First-principles data

crystal; case; method; remark; result
an adlayer of atomic I on Al-terminated NiAl(100); 1.0 nm² cell; harmonic free energies on rev-vdW-DF2; "not checked against measurements; rough, and ignores reactions"; "θeq(200 °C, 10 Pa I2) 7.0 per nm²; θeq(300 °C, 10 Pa I2) 7.0 per nm²; θeq(400 °C, 10 Pa I2) 7.0 per nm²"
NH₃ overlayer on Mo(321); 1.11 nm² of surface per periodic cell; harmonic free energies on rev-vdW-DF2; rough, and ignores reactions; "θeq(200 °C, 10 Pa NH₃) 0.9 per nm²; θeq(300 °C, 10 Pa NH₃) 0.0 per nm²; θeq(400 °C, 10 Pa NH₃) 0.0 per nm²"
NH₃ overlayer on Ru(0001); 1.02 nm² of surface per periodic cell; harmonic free energies on optB88-vdW//rev-vdW-DF2; rough, and ignores reactions; "θeq(200 °C, 10 Pa NH₃) 1.0 per nm²; θeq(300 °C, 10 Pa NH₃) 0.0 per nm²; θeq(400 °C, 10 Pa NH₃) 0.0 per nm²"
NH₃ adlayer on the Ni/Si-terminated NiSi(010) surface (b < a < c); 1.16 nm² of surface per periodic cell; harmonic free energies on r2SCAN+rVV10//rev-vdW-DF2; "not checked against measurements; rough, and ignores reactions"; "θeq(200 °C, 10 Pa NH₃) 0.9 per nm²; θeq(300 °C, 10 Pa NH₃) 0.0 per nm²; θeq(400 °C, 10 Pa NH₃) 0.0 per nm²"